Simulation summary

When Ti substituting for one Sc atom at a depth of 0.2 Å in Al/Sc-terminated Al<sub>3</sub>Sc(111) is calculated with r2SCAN+rVV10 on rescaled rev-vdW-DF2 geometries (remark: the same calculation in rev-vdW-DF2 missed its lab check on pure metals), the substitution energy (Ti taken from solid Ti, Sc returned to solid Sc) is 0.10 eV and the segregation energy (from the like site 4.9 Å deep, negative if this site is favored) is -0.16 eV.
When Cl in place of one N atom 4.8 Å below the N-terminated ε-TaN(10-11) surface is calculated with rev-vdW-DF2 (remark: this method missed its lab check on pure metals), the substitution energy (Cl taken from gaseous HCl minus ½ H2, N returned to gaseous NH3 minus 3/2 H2) is 5.69 eV.
When In in place of one Al atom 4.7 Å below the Al-terminated θ-CuAl2(001) surface is calculated with RPBE on rescaled rev-vdW-DF2 geometries (remark: the same calculation in rev-vdW-DF2 missed its lab check on pure metals), the substitution energy (In taken from gaseous InH3 minus 3/2 H2, Al returned to solid Al) is -1.00 eV.
When one Ag atom replacing one Si atom 3.0 Å under the Si-terminated (111) face of NiSi<sub>2</sub> is calculated with BEEF-vdW on rescaled rev-vdW-DF2 geometries (remark: the same calculation in rev-vdW-DF2 missed its lab check on pure metals), the substitution energy (Ag taken from solid Ag, Si returned to solid Si) is 0.73 eV and the segregation energy (from the like site 4.6 Å deep, negative if this site is favored) is 0.03 eV.